{"formula": "Al2Si7As2", "sg": "No. 160", "xc": "Boltzmann transport in two models of scattering (r²SCAN's bands fitted to HSE06's, with spin-orbit coupling)", "two-signed thermopower at 300 K [μV K⁻¹]": 199}
{"formula": "PbSnPoTe", "sg": "No. 160", "case": "temperature: 300, bands: hse06, doping: 20", "xc": "Boltzmann transport in two models of scattering (r²SCAN's bands fitted to HSE06's, with spin-orbit coupling)", "two-signed thermopower at 300 K [μV K⁻¹]": 0.0}
{"formula": "HfS", "sg": "No. 109", "xc": "Boltzmann transport in two models of scattering (r²SCAN's bands fitted to HSE06's, with spin-orbit coupling)", "two-signed thermopower at 300 K [μV K⁻¹]": 0.0}
{"formula": "GeAs3", "sg": "No. 166", "case": "temperature: 300, bands: hse06, doping: 20", "xc": "Boltzmann transport in two models of scattering (r²SCAN's bands fitted to HSE06's, with spin-orbit coupling)", "two-signed thermopower at 300 K [μV K⁻¹]": 0.0}